Computed values

LiF (Fm-3m) (in tension along [100], other stresses relaxed) was studied in RPBE (remark: not checked against measurements; in r2SCAN an instability sets in before the peak), where its ε<sub>eng</sub> at peak tensile stress equals 15 %.